DFT results

monoclinic Ag2HgS3SeSi (010) (Cm) (7.9 Å thick film) was studied in HSE06 hybrid DFT, where its calculated band gap equals 2.5 eV.

Within r2SCAN meta-GGA, hexagonal NiSe (0001) (P63/m) (7.5 Å thick film) is found to have a calculated band gap of 0.0 eV.

Within HSE06 hybrid DFT, the (110) surface of HfAuCuIn (F-43m) (6.9 Å film) is found to have a calculated band gap of 0.0 eV.

Within r2SCAN+rVV10, tetragonal BeH2 (110) (I-42d) (13.9 Å thick film) is found to have a calculated band gap of 4.5 eV.

tetragonal Te4Zr5 (I4/m) was studied in DFT (PBEsol), where its calculated band gap equals 0.0 eV.

A thin (010)-oriented layer of AlCa2Si (~11 Å thick, indexed on the ordered crystal's axes, outermost Ca replaced by Zr) was studied in HISS, where its calculated band gap equals 0.0 eV.

Nb4SnC2S (P-6m2) was studied in r2SCAN+SOC, where its calculated band gap equals 0.0 eV.

orthorhombic GdO3V (001) (10.5 Å thick film) was studied in DFT (PBEsol) (remark: not the ground state), where its calculated band gap equals 0.0 eV.

tetragonal CoMn2 (001) (I41/amd) (5.2 Å thick film) was studied in PBEsol+DMFT (remark: not the ground state), where its calculated band gap equals 0.0 eV.

orthorhombic SeTe (001) (P212121) (5.6 Å thick film) was studied in HSE12s, where its calculated band gap equals 1.5 eV. Measurements on bulk Se0.5Te0.5 (alloy, P3121) find an optical gap of 0.75 eV (approximate, nominal composition, optical absorption).

CaNi2Ga (P63/mmc) was studied in HSE06 hybrid DFT, where its calculated band gap equals 0.0 eV.

Within HSEsol, hexagonal Ir3Rh (0001) (P63/mmc) (4.4 Å thick film) is found to have a calculated band gap of 0.0 eV.

Within HSE06 hybrid DFT, orthorhombic Ba2F6Pb (100) (Immm) (6.4 Å thick film) is found to have a calculated band gap of 6.0 eV.

Within evGW0@r2SCAN, tetragonal BaO (P42/mnm) is found to have a calculated band gap of 2.8 eV. Experiment gives BaO (rocksalt, Fm-3m) a band gap of 4.0 eV.

Within DFT (PBEsol), hexagonal HgSnSr (11-20) (P63mc) (4.9 Å thick film) (remark: doubtful: the gap is so narrow that the bands may be crossed or inverted) is found to have a calculated band gap of 0.1 eV.

rhombohedral S6SiSn3 (R3) was studied in HSE06 hybrid DFT, where its calculated band gap equals 1.3 eV.